First-principles data

Formula; Space group; Case; Theory; Result
body-centered cubic V(110) slab; -; 12.6 Å film; r2SCAN; mean density of states in a window of roughly ±0.2 eV centred on E_F 1.578 states/eV per atom
beta-tin-type InSb; I-4m2; (100) surface, 11.6 Å film; PBEsol; mean density of states in a window of roughly ±0.2 eV centred on E_F 0.367 states/eV per atom
Mg5Au(10-10) slab; R32, No. 155; 7.7 Å film; PBE; mean density of states in a window of roughly ±0.2 eV centred on E_F 0.488 states/eV per atom
TaNbCN(11-20) slab; R-3m, No. 166; 4.7 Å film; PBEsol; mean density of states in a window of roughly ±0.2 eV centred on E_F 0.609 states/eV per atom
NbSe2; P63/mmc; -; optB88-vdW; mean density of states in a window of roughly ±0.2 eV centred on E_F 0.949 states/eV per atom
NbW2CN2; C2, No. 5; -; PBE; mean density of states in a window of roughly ±0.2 eV centred on E_F 0.301 states/eV per atom
bcc Nb; -; -; PBE; "mean density of states in a window of roughly ±0.2 eV centred on E_F 1.547 states/eV per atom; Fermi velocity averaged over the Fermi surface 5.512 10⁵ m/s"
ZrWC2; -; thin film exposing the (11-20) face, about 9 Å thick (on the ordered crystal's own axes), with Nb for the outermost W; LDA; mean density of states in a window of roughly ±0.2 eV centred on E_F 0.515 states/eV per atom